1. Cs4TlPb2BiF12 (R-3), (10-14) surface: r2SCAN (remark: from the mean of two faces 0.6 eV apart) depth of the valence band maximum below the vacuum level in semilocal DFT 4.65 eV, depth of the conduction band minimum below the vacuum level in semilocal DFT 0.70 eV
2. Ca3As2S6 (P-1): optB86b-vdW volume per atom 23.7 Å3/atom
3. NaBa8Cu3(AsO4)7(SO4) (P1): r²SCAN+U (remark: the magnetic order is undecided) magnetization M 0.02 μ_B/atom
4. Mo2Au2CO2 (R-3m): r2SCAN ρ_calc 11.59 g/cc, decomposition energy ΔEd (compound minus competing phases) 112 meV per atom, atomization energy per atom 5.32 eV atom⁻¹, total DOS at the Fermi energy 0.17 per eV per atom
5. KIn(SH)3 (R-3): r²SCAN+rVV10 E_form -0.55 eV atom⁻¹
6. CrMoN2 (P63/mmc): r2SCAN shear elastic modulus 163 GPa, E 411 GPa
7. LuVO3 perovskite, neutral Lu vacancy, lutetium-rich environment: r2SCAN energy of formation 5.74 eV
8. SnGe2 (P-3m1): r2SCAN volume per atom 26.9 Å3/atom
9. Li2Ni31O32 (P-3m1): r²SCAN+U magnetization M 0.03 μ_B/atom
10. CaHf2GeO7 (Cmcm): HSEsol magnetization M 0.00 μ_B/atom
11. Ru3B (P6322): r2SCAN magnetization M 0.00 μ_B/atom
12. Y4Hf5N10 (P2/m), (10-3) surface: LDA E_surf 1.73 J m⁻²
13. Hf2Zr2Hg2C3 (P-3m1): r2SCAN ρ_calc 11.30 g/cc, decomposition energy ΔEd (compound minus competing phases) -6 meV per atom, atomization energy per atom 6.16 eV atom⁻¹, total DOS at the Fermi energy 0.20 per eV per atom
14. AgHg2BS4 (I-42m): r2SCAN ρ_calc 6.45 g/cc, atomization energy per atom 2.98 eV atom⁻¹
15. Nb3C2S2 (P-3m1): r2SCAN magnetization M 0.00 μ_B/atom
16. Er6IrI10 (P-1): r²SCAN+rVV10 (remark: 4f moments left out; the magnetic order is undecided) largest site-resolved magnetic moment 0.05 μB, μ0M 0.02 T
17. TcHg7GeAs6P6 (R3): r²SCAN+rVV10 E_form 0.16 eV atom⁻¹
18. Rb2Si4O9 (P63/m), (10-10) surface: band alignment in G0W0 (on r²SCAN's bands) E_vac − E_VBM (G0W0, lowest-energy surface) 8.16 eV, one-shot GW electron affinity at the most stable facet -0.19 eV
19. Rb3AlO3 (P21/c), (010) surface: r2SCAN E_surf 0.25 J m⁻²
20. Ag2Te3O8 (P212121): r2SCAN computed direct gap Eg^dir 1.97 eV
21. Na17Li3H2(CH3)2(CN2)8 (P1): r²SCAN+rVV10 ρ_calc 1.99 g/cc, decomposition energy ΔEd (compound minus competing phases) 47 meV per atom, atomization energy per atom 4.14 eV atom⁻¹
22. CsRb2Sc2AlF12 (P-1): r2SCAN magnetization M 0.00 μ_B/atom
23. Sr4Al2Sb2Se3 (R-3m): HSE06 computed energy gap 1.12 eV
24. Bi12RuO20 (R3): HSE06 computed direct gap Eg^dir 2.36 eV, computed Eg (with SOC) 2.07 eV